Computed values

When Ga2HfS4 (P63/mmc, hexagonal) is calculated with r²SCAN+rVV10, the reaction energy for loss of solid sulfur is 1.54 eV per S atom and the mass fraction released as S in the first step is 14.4 %.

When Cs2CuVS4 (Fddd, orthorhombic) is calculated with r²SCAN+rVV10, the reaction energy for loss of solid sulfur is 1.36 eV per S atom and the mass fraction released as S in the first step is 6.3 %.

When orthorhombic InS is calculated with r²SCAN+rVV10, the reaction energy for loss of solid sulfur is 1.41 eV per S atom and the mass fraction released as S in the first step is 21.8 %.

We ran r²SCAN+rVV10 on RbCuHfS3 (Cmcm, orthorhombic) and found that its reaction energy for loss of solid sulfur is 1.82 eV per S atom and its mass fraction released as S in the first step is 5.0 %.

When NaInS2 (P2, monoclinic) is calculated with r²SCAN+rVV10 (remark: the crystal is unstable), the reaction energy for loss of solid sulfur is 1.56 eV per S atom.